DFT results

InTe, sheet by DFT-PBEsol -> electron affinity 3.76 eV
MoTe₂, sheet, -1.6% uniaxial strain in its plane, at right angles to a shortest lattice vector by HSE06@PBE -> electron affinity 3.31 eV
GeSb2Te4, sheet by WC -> electron affinity 4.19 eV
ordered W₀.₅Mo₀.₅S₂, sheet by DFT-PBE -> electron affinity 4.10 eV
ZrHfO₃Te, sheet, +1% uniaxial strain along a shortest lattice vector by HSE06@PBE (remark: doubtful) -> electron affinity 3.79 eV
ordered AlSe₀.₅S₀.₅, sheet by PW91 (remark: doubtful) -> electron affinity 4.04 eV
ordered Sb₂Se₂.₅S₀.₅, sheet by DFT-r2SCAN -> electron affinity 4.59 eV
AgP₂BiS₆, sheet, on the lattice of AgP2BiSe6 by HSE06+D3(BJ) (remark: doubtful: a control may not isolate what it is meant to, or may not be quite as described) -> electron affinity 4.16 eV
SnO₂, sheet by vdW-DF2 -> electron affinity 6.79 eV
WS₂, sheet by DFT-PBE -> electron affinity 3.87 eV
ZrS₃, sheet by HSEsol -> electron affinity 4.65 eV
HfSSe, sheet, -1% biaxial strain in its plane by DFT-PBEsol -> electron affinity 5.17 eV